Simulation summary

We ran DFT-r2SCAN on Ca2BiIrO6 (space group P21/c) and found that its largest spin moment within a sphere is 0.75 μB, its mean spin splitting in the top 1 eV of filled states is 0.060 eV, its mean spin splitting in the bottom 1 eV of empty states is 0.059 eV, its largest spin polarisation of a current is 31 % and its best other order less best altermagnet is 13 meV per magnetic atom.

When monoclinic manganese protactinium iodide MnPaI6 (space group No. 12) is calculated with r2SCAN+U+rVV10, the effective density of valence states at 300 K is 2.6e+21 per cm³, the distance to the next valence band of its spin is 1.03 eV and the distance to the valence top of the other spin is 1.17 eV.

When cubic intermetallic MgTiPtZn (space group No. 216) is calculated with DFT-r2SCAN, the calculated least direct gap is 1.34 eV and the calculated band gap with spin-orbit coupling is 0.59 eV.

When TbPdAs (space group Pnma) is calculated with DFT-r2SCAN, the sunlight absorbed by an opaque piece is 55 %, the daylight through a 10 nm film is 24 %, the width of hyperbolic range is 0.00 eV and the mean interband ε2 from 800 to 2500 nm is 11.

When orthorhombic intermetallic Y4PtAg3 (space group No. 25) is calculated with DFT-r2SCAN, the formation energy is -0.57 eV per atom.

We ran DFT-r2SCAN on TiCrGaC (space group P-6m2) and found that its interband ε2 (0.5 eV) is 21, its interband ε2 (0.75 eV) is 27, its interband ε2 (1 eV) is 35, its interband ε2 (1.25 eV) is 27, its interband ε2 (1.5 eV) is 22 and its interband ε2 (2 eV) is 23.

When monoclinic strontium europium aluminum germanide SrEu2Al2Ge4 (space group No. 12) is calculated with DFT-r2SCAN, the magnetisation is 0.77 T and the spin polarisation at Fermi level is 75 %.

We ran r2SCAN+rVV10 on orthorhombic As1 Ba1 La1 O1 (space group No. 26) and found that its formation energy is -2.31 eV per atom.

When NiCrTeO6 (space group P-31c) is calculated with r2SCAN+U, the nearest neighbours (Cr–O) is 1.92 Å, the nearest neighbours (Te–O) is 1.93 Å and the nearest neighbours (Ni–O) is 2.11 Å.

When hexagonal As1 Hf4 N2 Sn1 (space group No. 187) is calculated with DFT-r2SCAN, the shear modulus is 95.2 GPa, the Young's modulus is 241 GPa, the Poisson ratio is 0.27, the density is 12.2 g/cm³, the hydrostatic bulk modulus is 172 GPa and the universal anisotropy index is 0.21.

We ran DFT-r2SCAN on orthorhombic tantalum nickel boride Ta2Ni3B2 (space group No. 65) and found that its absorption of a small sphere in water (400 to 700 nm) is 13 μm²/μm³ and its absorption of a small sphere in water (700 to 1350 nm) is 3.8 μm²/μm³.

We ran DFT-r2SCAN on MnPtSi (space group Pnma) and found that its states at the Fermi level per eV per atom of its element (Mn 3d) is 0.48, its states at the Fermi level per eV per atom of its element (Pt 5d) is 0.24 and its states at the Fermi level per eV per atom of its element (Si 3p) is 0.27.

We ran r2SCAN+rVV10 on orthorhombic barium platinum arsenide Ba2PtAs3 (space group No. 69) and found that its states at the Fermi level is 0.43 per eV per atom.

When orthorhombic sodium barium strontium antimonide Na3BaSr2Sb3 (space group No. 38) is calculated with r2SCAN+rVV10, the volume is 32.6 Å³ per atom.

When orthorhombic chromium iron boride CrFe3B2 (space group No. 42) is calculated with DFT-r2SCAN, the plasma frequency is 3.10 eV, the rms Fermi velocity is 2.48 ×10⁵ m/s, the resistivity times mean free path is 14.0 ×10⁻¹⁶ Ω m², the lowest plasma frequency is 2.67 eV, the highest plasma frequency is 3.49 eV and the resistivity times mean free path along best axis is 11.6 ×10⁻¹⁶ Ω m².

We ran DFT-r2SCAN on hexagonal intermetallic Hf6AuAl2 (space group No. 189) and found that its bulk modulus is 128 GPa.

We ran DFT-r2SCAN on V5Ir4Pt (space group P4/mmm) and found that its resistivity times mean free path along worst axis is 13.9 ×10⁻¹⁶ Ω m².

We ran r2SCAN+rVV10 on trigonal CmH2Cl (space group No. 164) and found that its net moment is 0.00 μB per formula unit.

When cubic barium lanthanum iron oxide Ba2LaFeO6 (space group No. 225) is calculated with r2SCAN+U, the elastic constant (C11) is 249 GPa, the elastic constant (C12) is 72.0 GPa and the elastic constant (C44) is 45.0 GPa.

When rhombohedral barium gold nitride Ba2AuN (space group No. 166) is calculated with r2SCAN+rVV10, the volume is 27.5 Å³ per atom.

We ran r2SCAN+rVV10 on monoclinic Cd2 I1 P2 Sb1 (space group No. 15) and found that its mean electron effective mass is 0.38 electron masses.

We ran r2SCAN+rVV10 on C11H11N3O4 (space group P-1) and found that its nearest neighbours (H–O) is 0.98 Å, its nearest neighbours (H–N) is 1.01 Å, its nearest neighbours (C–H) is 1.08 Å, its nearest neighbours (C–O) is 1.24 Å and its nearest neighbours (C–N) is 1.33 Å.

We ran DFT-r2SCAN on monoclinic intermetallic Sr2Au5Sn2 (space group No. 12) and found that its field gradient Vzz (Sr) is 3.71 ×10²¹ V/m², its field gradient's asymmetry (Sr) is 0.89, its quadrupole coupling size (Sr) is 27.4 MHz, its highest NQR line (Sr) is 4.26 MHz, its field gradient Vzz (Sn) is 13.4 ×10²¹ V/m² and its field gradient's asymmetry (Sn) is 0.35.

We ran DFT-r2SCAN on tetragonal calcium lanthanum palladium antimonide CaLa2Pd4Sb3 (space group No. 115) and found that its quadrupole coupling size (La) is 32.4 MHz and its highest NQR line (La) is 6.90 MHz.

We ran r2SCAN+rVV10 on monoclinic In2 Na2 Se1 Te3 (space group No. 5) and found that its nearest neighbours (In–Se) is 2.60 Å, its nearest neighbours (In–Te) is 2.78 Å and its nearest neighbours (Na–Se) is 2.86 Å.

We ran DFT-r2SCAN on orthorhombic intermetallic MgZn2In (space group No. 38) and found that its quadrupole coupling size (In) is 125 MHz and its highest NQR line (In) is 20.5 MHz.

When tetragonal Fe1 In1 O6 Te1 (space group No. 102) is calculated with r2SCAN+U, the mean Bader basin volume (Fe) is 7.8 Å³, the mean Bader basin volume (In) is 11.2 Å³, the mean Bader basin volume (Te) is 8.6 Å³ and the mean Bader basin volume (O) is 12.8 Å³.

When tetragonal intermetallic Ca2RhIr3Ga4 (space group No. 115) is calculated with DFT-r2SCAN, the unscreened plasma energy of free electrons is 3.84 eV, the least unscreened plasma energy over polarisations is 2.65 eV, the lowest plasmon is 13.73 eV, the plasmonic quality −ε1/ε2 at 633 nm is 0.20, the sunlight absorbed by an opaque piece is 38 % and the daylight through a 10 nm film is 21 %.

We ran DFT-r2SCAN on triclinic intermetallic Zn4Ga4Al3 (space group No. 2) and found that its elastic constant (C24) is 7.9 GPa, its elastic constant (C25) is 1.2 GPa, its elastic constant (C26) is 0.3 GPa, its elastic constant (C34) is 18.2 GPa, its elastic constant (C35) is 0.5 GPa and its elastic constant (C36) is 0.0 GPa.

We ran DFT-r2SCAN on shandite-type Pd3Pb2S2 and found that its colour CIELAB (L*) is 74, its colour CIELAB (a*) is 0.00, its colour CIELAB (b*) is -1 and its colour CIELAB (C*) is 1.

When Zr3Zn2Al3 (space group Cmcm) is calculated with DFT-r2SCAN, the absorption of a small sphere in water (400 to 700 nm) is 16 μm²/μm³ and the absorption of a small sphere in water (700 to 1350 nm) is 5.4 μm²/μm³.

We ran DFT-r2SCAN on Au4AlSn (space group C2/m) and found that its absorption of a small sphere in water (400 to 700 nm) is 13 μm²/μm³ and its absorption of a small sphere in water (700 to 1350 nm) is 2.8 μm²/μm³.